We ran DFT (r2SCAN) on an O atom (bonded to 1 In and 2 Zn; 2.83 Å from the defect) at an O vacancy holding one H (charge -1; as H on metal; the missing O was bonded to 3 In and 1 Ga; nearest metals In at 2.2 Å, In at 2.6 Å, Ga at 2.7 Å, In at 2.8 Å and In at 3.3 Å) in amorphous multicomponent oxide with In, Ga and Zn cations in a mole ratio of 5:1:6 (remark: such values missed their lab check; a learned potential made the glass; it may ionize in a larger cell; metals trap two of the electrons, and in HSE06 such forms are almost never as stable as charge +1) and found that its quadrupole coupling C_Q of ¹⁷O is 4.10 MHz and its field-gradient asymmetry η is 0.68.

We ran DFT (r2SCAN) on an O atom (bonded to 1 In and 3 Zn at 1.94 to 2.24 Å) in amorphous In-Zn mixed oxide with a molar In-to-Zn ratio of 1:3 (quenched structure 5, no defects) (remark: such values missed their lab check; a learned potential made the glass) and found that its quadrupole coupling C_Q of ¹⁷O is -2.54 MHz and its field-gradient asymmetry η is 0.46.

When an O atom (bonded to 1 In, 1 Ga and 2 Zn; 2.67 Å from the defect) at interstitial H (charge -1; as H on metal; nearest metals In at 1.7 Å, Zn at 2.7 Å, Zn at 2.9 Å, Ga at 3.3 Å and Ga at 3.8 Å) in amorphous multicomponent oxide with In, Ga and Zn cations in a mole ratio of 2:3:1 is calculated with HSE06 on r2SCAN geometries (remark: such values missed their lab check; a learned potential made the glass; usually not the lowest form at this charge; includes a lasting rearrangement of the glass), the quadrupole coupling C_Q of ¹⁷O is -1.67 MHz.

We ran LAK on r2SCAN geometries on an O atom (bonded to 3 Ga; 3.27 Å from the defect) at interstitial H (charge +1; as a hydroxyl; nearest metals Ga at 2.3 Å, Ga at 2.4 Å, Ga at 2.7 Å, Ga at 2.9 Å and Ga at 3.0 Å) in amorphous Ga-Zn mixed oxide with a molar Ga-to-Zn ratio of 5:1 (remark: such values missed their lab check; a learned potential made the glass) and found that its quadrupole coupling C_Q of ¹⁷O is 5.48 MHz.

We ran HSE06 on r2SCAN geometries on an O atom (bonded to 1 In and 3 Zn; 2.81 Å from the defect) at an O vacancy with one H 4.8 Å away (charge -1; as H on metal; the missing O was bonded to 1 In and 2 Zn; the metals nearest to the vacant site are In at 1.4 Å, Zn at 2.0 Å, Zn at 2.5 Å, Zn at 3.1 Å and Zn at 3.3 Å) in amorphous multicomponent oxide with In, Ga and Zn cations in a mole ratio of 1:1:2 (remark: such values missed their lab check; a learned potential made the glass; metals trap two of the electrons, and in HSE06 such forms are almost never as stable as charge +1; the sign means little, as η is near 1) and found that its quadrupole coupling C_Q of ¹⁷O is 1.78 MHz.

We ran HSE06 on r2SCAN geometries on an O atom (bonded to 1 In and 2 Ga; 3.54 Å from the defect) at an O vacancy with one H 2.4 Å away (charge -1; as H on metal; the missing O was bonded to 1 In, 1 Ga and 2 Zn; the metals nearest to the vacant site are In at 1.7 Å, In at 1.9 Å, Ga at 2.5 Å, In at 2.5 Å and In at 3.4 Å) in amorphous In-Ga-Zn oxide (In:Ga:Zn = 3:2:1) (remark: such values missed their lab check; a learned potential made the glass; it may ionize in a larger cell; metals trap two of the electrons, and in HSE06 such forms are almost never as stable as charge +1) and found that its quadrupole coupling C_Q of ¹⁷O is 5.66 MHz.

When an O atom (bonded to 4 In; 3.80 Å from the defect) at interstitial H (charge +1; as a hydroxyl; nearest metals Zn at 2.5 Å, Zn at 2.5 Å, In at 2.7 Å, In at 3.0 Å and In at 3.0 Å) in amorphous In-Zn mixed oxide with a molar In-to-Zn ratio of 1:1 is calculated with LAK on r2SCAN geometries (remark: such values missed their lab check; a learned potential made the glass), the quadrupole coupling C_Q of ¹⁷O is -3.25 MHz.

When an O atom (bonded to 2 In and 1 Ga; 3.73 Å from the defect) at two interstitial H from a split H2 (charge 0; as one H on metal and a hydroxyl; the metals nearest to either H are In at 1.9 Å, In at 2.4 Å, Ga at 2.4 Å, In at 2.5 Å and In at 2.9 Å) in amorphous In-Ga mixed oxide with a molar In-to-Ga ratio of 3:1 is calculated with HSE06 on r2SCAN geometries (remark: such values missed their lab check; a learned potential made the glass), the quadrupole coupling C_Q of ¹⁷O is 4.69 MHz.

When an O atom (bonded to 4 In; 2.99 Å from the defect) at an O vacancy holding one H (charge +1; as H on metal; the missing O was bonded to 4 In; nearest metals In at 2.1 Å, In at 2.1 Å, In at 2.5 Å, In at 2.9 Å and Zn at 3.7 Å) in amorphous In-Ga-Zn oxide (In:Ga:Zn = 10:1:1) is calculated with LAK on r2SCAN geometries (remark: such values missed their lab check; a learned potential made the glass), the quadrupole coupling C_Q of ¹⁷O is -1.97 MHz.

We ran DFT (r2SCAN) on an O atom (bonded to 3 Ga; to 4 Ga without the defect; 1.79 Å from the defect) at an O vacancy with one H 2.9 Å away (charge -1; as H on metal; the missing O was bonded to 4 Ga; the metals nearest to the vacant site are Ga at 1.4 Å, Ga at 1.5 Å, Ga at 2.4 Å, Ga at 3.5 Å and Ga at 3.8 Å) in amorphous In-Ga oxide (In:Ga = 1:5) (remark: such values missed their lab check; a learned potential made the glass; metals trap two of the electrons, and in HSE06 such forms are almost never as stable as charge +1) and found that its quadrupole coupling C_Q of ¹⁷O is 4.63 MHz and its field-gradient asymmetry η is 0.22.

We ran HSE06 on r2SCAN geometries on an O atom (bonded to 3 In; 2.64 Å from the defect) at interstitial H (charge +1; as a hydroxyl; nearest metals In at 2.4 Å, In at 2.6 Å, In at 2.7 Å, Ga at 2.8 Å and Ga at 2.8 Å) in amorphous multicomponent oxide with In, Ga and Zn cations in a mole ratio of 4:1:1 (remark: such values missed their lab check; a learned potential made the glass; includes a lasting rearrangement of the glass) and found that its quadrupole coupling C_Q of ¹⁷O is 5.29 MHz.

We ran DFT (r2SCAN) on an O atom (bonded to 3 In at 2.07 to 2.08 Å) in amorphous In-Zn mixed oxide with a molar In-to-Zn ratio of 5:1 (quenched structure 6, no defects) (remark: such values missed their lab check; a learned potential made the glass) and found that its quadrupole coupling C_Q of ¹⁷O is 5.61 MHz and its field-gradient asymmetry η is 0.27.

We ran HSE06 on r2SCAN geometries on an O atom (of a hydroxyl; neighbours Zn at 2.03 Å (which has 4 O), In at 2.22 Å (5 O), Ga at 2.27 Å (5 O); H at 0.975 Å; 0.98 Å from the defect) at interstitial H (charge +1; as a hydroxyl; nearest metals Zn at 2.2 Å, Zn at 2.4 Å, In at 2.6 Å, Zn at 2.6 Å and Ga at 2.9 Å) in amorphous multicomponent oxide with In, Ga and Zn cations in a mole ratio of 1:3:2 (remark: such values missed their lab check; a learned potential made the glass) and found that its quadrupole coupling C_Q of ¹⁷O is -5.88 MHz and its field-gradient asymmetry η is 0.35.

When an O atom (bonded to 3 In at 2.04 to 2.11 Å) (the higher in coupling of 2 such) in In2O3 in the amorphous state (quenched structure 7, no defects) is calculated with DFT (r2SCAN) (remark: such values missed their lab check; a learned potential made the glass), the quadrupole coupling C_Q of ¹⁷O is 6.21 MHz and the field-gradient asymmetry η is 0.35.

When an O atom (bonded to 2 Ga and 1 Zn; 2.95 Å from the defect) at an O vacancy (charge 0; the missing O was bonded to 3 Ga; nearest metals Ga at 1.6 Å, Ga at 1.7 Å, Zn at 3.4 Å, Zn at 3.4 Å and Ga at 3.5 Å) in amorphous Ga-Zn oxide (Ga:Zn = 2:1) is calculated with DFT (r2SCAN) (remark: such values missed their lab check; a learned potential made the glass; includes a lasting rearrangement of the glass), the quadrupole coupling C_Q of ¹⁷O is 5.46 MHz and the field-gradient asymmetry η is 0.85.

When an O atom (bonded to 3 In and 1 Zn; 3.64 Å from the defect) at an O vacancy (charge +2; the missing O was bonded to 2 Ga and 1 Zn; nearest metals Zn at 2.1 Å, Ga at 2.4 Å, Zn at 2.9 Å, Ga at 2.9 Å and In at 3.1 Å) in InGaZnO4 in the amorphous state is calculated with DFT (r2SCAN) (remark: such values missed their lab check; a learned potential made the glass), the quadrupole coupling C_Q of ¹⁷O is -3.16 MHz and the field-gradient asymmetry η is 0.32.